Within MACE-MPA-0 (machine-learned potential), Co3RuSi8 in Pm-3m (remark: doubtful: the cell and its end members may not have kept one structure) is found to have a formation energy referenced to the Fm-3m phases of CoSi2 and RuSi2 of 5.954 meV per atom. Within AM05, tetragonal CoRuSi4 in P4/mmm (remark: doubtful: it includes the strain energy of another functional's geometry) is found to have a formation energy referenced to the Fm-3m phases of CoSi2 and RuSi2 of -17.78 meV per atom.